First-principles data

Task: estimate the HSE06 ΔSCF on r2SCAN+rVV10 geometries result for a Cl atom (in Cl2Hf; bonded to Hf) of the adsorbed product of the step O-H* + O-HfCl3* → (O)2HfCl2* + HCl (earlier: HfCl4 binds at O-H and loses Cl as HCl) on hydroxyl-covered monoclinic HfO₂(001) with a bridging OH density of 7.6 × 10¹⁴ cm⁻² (at a coverage of 0.95/nm²) (remark: not checked against measurements; the product may have lower forms).
Answer: core-level Cl 2p3/2 binding-energy shift (relative to Cl bonded to Hf in gaseous HfCl4) -2.37 eV